Simulation summary

Within transition-state theory on r2SCAN+rVV10, the reaction Ge-Ge + HF → Ge-F + H-Ge of one molecule with one Ge-Ge bond in amorphous-phase GeSe (one 2.62 Å Ge–Ge bond picked for a low transition state, attacked Ge bonded to 2 Se and 2 Ge, leaving Ge bonded to 1 Se and 2 Ge at 81° and 101° to the bond) (remark: not checked against measurements; a learned potential made the glass; other bonds change too; may be several orders of magnitude too high; no tunnelling or back reaction) is found to have a log10(k/s⁻¹) at 25 °C, with the molecule already next to the bond of 3.2 and a log10 of the number of reactions per bond per second at 25 °C when equilibrated with the gas at 1 bar of -7.9.

Within r²SCAN, Co substituting for Si at the coincidence interface of C54 TiSi2(001) with Ti-terminated TiN(111) (substituting for Si 1.5 Å from the interface plane, one solute atom per 1.38 nm², matched at 7:19 surface cells, rotated by 4.2°, TiN strained by -3.1% and -3.6%, with a the shortest axis and c the longest) (remark: not checked against measurements; an idealized interface, with no sites tried inside the TiN; may depend strongly on the coverage; the host has moments that may be an artifact; the interface was relaxed in a higher electronic state; the solute relaxes over 1 Å off that site) is found to have an E$_{seg}$ relative to a substitutional site in bulk TiSi$_{2}$ (negative if bound) of -1.74 eV.

A B atom (bonded to 3 C, and to O of the surface) of intact adsorbed BMe3 on Ir(111)-(2×2)-O (θ = 1/4, fcc sites) (areal coverage of 0.98 per square nanometer) was studied in r2SCAN ΔSCF on r2SCAN+rVV10 geometries (remark: its lab check passed, but had no case like this), where its B 1s core-level binding energy (CLBE, Fermi-level reference, aligned to one measured peak) equals 187.52 eV.

The $\mathrm{La_{Zr}}$–$\mathrm{N_{O}}$ complex in ordered Hf$_{0.5}$Zr$_{0.5}$O$_{2}$ (space group Pc) (polar orthorhombic phase, Hf and Zr in alternate (001) planes, charge +1, spin 1/2, on the O site with 2 Hf and 2 Zr at a mean 2.19 Å, about C1 symmetry, nucleus: Hf with 7 O at 1.99 to 2.45 Å and 1 N at 2.14 Å, 2.14 Å from the atom with the most spin) was studied in PBEsol on HSE06 geometries (remark: the isotropic part lacks core polarization), where its ¹⁷⁷Hf isotropic hyperfine parameter a$_{iso}$ equals -14.7 MHz and its dipolar ¹⁷⁷Hf hyperfine coupling constant T (A∥ = a$_{iso}$ + 2T) equals -0.35 MHz.

The $\mathrm{Zr_{La}}$–$\mathrm{O_{i}}$ complex in hexagonal La$_{2}$O$_{3}$ (charge +1, at a 6-fold site of O, C1 symmetry, atom: the defect's O, with 1 O, 1 Zr and 3 La as neighbours) was studied in r²SCAN, where its Einstein frequency along the stiffest axis (all other atoms fixed) equals 687 1/cm, its Einstein-oscillator wavenumber ν̃_E for one atom vibrating along its second-stiffest axis in an otherwise rigid lattice equals 390 1/cm and its Einstein wavenumber along the softest principal axis (all other atoms fixed) equals 295 1/cm.

The $\mathrm{Mg_{B}}$ defect in h-BN (total magnetic moment 2 μB for q = +1 and 1 μB for q = 0) was studied in DD-r2SCAN (remark: it has rearranged away from the named sites; from an extrapolated curve; such barriers missed their lab check, and real ones can be far lower), where its classical thermal barrier for hole capture from the 1D configuration-coordinate model, starting charge state 0 equals 0.44 eV.

An ordered monolayer of the carboxylic acid C9H18O2 (R-COOH → RCOO* + ½ H2, R = octyl) on adsorbate-free NiAl(110) was studied in rev-vdW-DF2 (remark: this kind of calculation missed its lab check), where its surface coverage giving the lowest energy per molecule, out of 3.46 and 4.33 equals 4.33 molecules/nm².

The $\mathrm{Mg_{In}}$–$\mathrm{P_{In}}$ complex in zincblende InP (space group F$\bar{4}$3m) (defect charge of -1) was studied in r²SCAN, where its QTAIM charge of a single In atom 3.6 Å away from the defect centre equals 0.82 e, its QTAIM charge of a single P atom 3.7 Å away from the defect centre equals -1.05 e, its average partial charge from Bader analysis of 2 indium atoms 4.1 Å away from the defect center equals 0.81 e, its Bader charge of one P atom 4.1 Å from the defect center (lower value of the 2 types at that distance) equals -1.07 e, its Bader charge of one P atom 4.1 Å from the defect center (higher value of the 2 types at that distance) equals -0.82 e and its average partial charge from Bader analysis of 2 indium atoms 4.7 Å away from the defect center equals 0.81 e.

Within HISS, interstitial H in wurtzite BeO (space group P63mc) (net spin 1 μB at charge 0 and 0 μB at charge -1) (remark: one charge is never the lowest (negative U)) is found to have a ΔQ (0/-1) of 1.51 amu^½ Å and a maximum atomic displacement between charge states 0 and -1 of 0.22 Å.

the short-circuited Pt/o-Hf$_{0.5}$Zr$_{0.5}$O$_{2}$/Pt heterostructure (polar Pca2_1 phase, all layers (111)-oriented) (6 cation planes thick, ordered alloy, fcc Pt strained to fit the film, abrupt single-domain model, polarization counted from cubic fluorite, with Si in place of all the outermost cations at its top interface, polarized toward the top interface, at the interface that the polarization points away from) was studied in r2SCAN+rVV10 (remark: not checked against measurements; an electrode reconstructed), where its distance between the film's outermost cation plane and the first electrode plane equals 3.00 Å, its corrugation of the electrode plane nearest the film equals 0.11 Å, its total Bader charge in the interface-side half of the electrode slab equals 0.17 e/nm², its mean QTAIM charge of the outermost O atoms in the film equals -1.21 e and its greatest out-of-plane protrusion of the film's O atoms past its interfacial cation layer equals 1.05 Å.

Within r2SCAN ΔSCF on r2SCAN+rVV10 geometries, a Xe atom (bonded to Si of the surface) of reacted XeF2 (split into Xe (on Si) and 2 × F (on Si)) on clean (0001) surface of β-Si$_{3}$N$_{4}$ (areal coverage of 0.67 per square nanometer) (remark: its lab check passed, but had no case like this; the surface is metastable, as it has a lower form; other products may be lower; less sure, as electrons probably drifted into a level that the hole pulls down) is found to have a Xe 3d5/2 core-level binding energy (CLBE, from the surface's pre-adsorption vacuum level, aligned to one measured peak) of 676.50 eV.

interstitial H in amorphous In-Ga-Sn oxide (In:Ga:Sn = 4:1:1) (155-atom sample no. 2) was studied in DD-PBE0 + transition-state theory with r2SCAN prefactors (remark: a learned potential made the glass; the activation energy is too high, to judge by measurements on In-Ga-Zn oxides), where its log10 of the defect diffusion coefficient in cm²/s for charge state +1 at 100 °C equals -17.4, its log10 of the defect diffusion coefficient in cm²/s for charge state +1 at 200 °C equals -14.1, its log10 of the defect diffusion coefficient in cm²/s for charge state +1 at 300 °C equals -12.0 and its log10 of the defect diffusion coefficient in cm²/s for charge state +1 at 400 °C equals -10.6.

The $\mathrm{La_{Hf}}$ defect in HfC (space group Fm$\bar{3}$m) was studied in PBEsol on r2SCAN geometries (remark: not checked against measurements), where its defect formation energy of dissolved La, chemical potentials fixed by bulk La and bulk Hf equals 5.08 eV.

Within PBEsol + Landauer transport, the CsCl-type IrAl(110) / 4 atomic planes of rock-salt TiN(001) / CsCl-type IrAl(110) junction (listed from the bottom up, matched at 7:10:7 surface cells, strained by up to 0.6%, each crystal's close-packed rows turned from the last one's by 9° then 9°) (remark: the same calculation in r2SCAN missed its lab check on sharp joins of pure metals; an idealized interface) is found to have a resistance-area product of 11.3 fΩ m², an average reflection probability R of 78.3 % and a G/A (Landauer) of 0.06936 ×10¹⁵ S/m².

Within DD-r2SCAN, the $\mathrm{Pt_{Zn}}$ defect in wurtzite ZnO (space group P6$_{3}$mc) (total magnetic moment 2 μB for q = +2 and 1 μB for q = +1) (remark: the spin is unsure; such values missed their lab check) is found to have an E$_{em}$^vert (e⁻ capture, initial q = +2) of 1.20 eV, a vertical photoionization energy for electron emission from charge state +1 of 3.11 eV, a vertical emission energy for recombination of a valence band hole with the defect in charge state +1 of 0.24 eV and an E$_{abs}$ for hole photoemission to the valence band from q = +2 (vertical) of 2.15 eV.

an α-In$_{2}$Se$_{3}$-type monolayer of Al$_{2}$S$_{2}$Se (S-Al-S-Al-Se from the bottom) (relaxed from polar initial positions, fourfold metal on the lower side, sixfold on the upper) was studied in r2SCAN+rVV10, where its lattice constant a equals 3.628 Å.